We ran r2SCAN on Ag8Zn3Al2 [C2/m] and found that its E_f is 0.03 eV/atom.
When Cu3Mo2O8(OH)2 [P-1] is calculated with r2SCAN, the E_f is -1.44 eV/atom.
We ran r2SCAN on BaCo2Si2 [I4/mmm] and found that its E_f is -0.41 eV/atom.
We ran r2SCAN on MgAu8Ga2 [P-1] and found that its E_f is -0.22 eV/atom.